Computed values

hydroxylated monoclinic HfO2(-111), with 2.3 terminal OH and 2.3 bridging OH per nm², Hf atom (in C9H23HfN3; bonded to 3 N, and to 2 O of the surface) of the adsorbed product of the step O-Hf(NEtMe)3* + O → O-Hf(NEtMe)2(NMeCHMe)* + OH (earlier: Hf(NEtMe)4 binds at O-H and loses NEtMe as HNEtMe), coverage 0.76 per nm²
functional: PBEsol ΔSCF on r²SCAN+rVV10 geometries
remark: its lab check passed, but had no case like this; its calibration, in a metal, may not carry over; the product may have lower forms; less sure for a transition metal in a compound
binding energy E<sub>b</sub> of the hafnium 4f7/2 level with respect to the vacuum level of the surface without adsorbates (calibrated to one measured line): 20.04 eV